Calculated properties

When Ca2TiSnO6 (I4/m, no. 87) is calculated with PBEsol (remark: without LO-TO splitting), the top zone-centre optical mode is 797 cm-1.
We ran optB88-vdW on KScN2I2 (P4/mbm) (remark: without LO-TO splitting) and found that its top zone-centre optical mode is 1772 cm-1.
When ordered In0.5Ga1.5O3 (R3, no. 146) (under uniaxial strain of +2.4% in the [0001] direction, other dimensions fixed) is calculated with GFN1-xTB (tight binding) (remark: without LO-TO splitting), the top zone-centre optical mode is 515 cm-1.
We ran r2SCAN+rVV10 on ordered In0.75Ga0.25Se0.75S0.25 (P3m1, no. 156) (-3% (0001) biaxial strain) (remark: without LO-TO splitting) and found that its top zone-centre optical mode is 303 cm-1.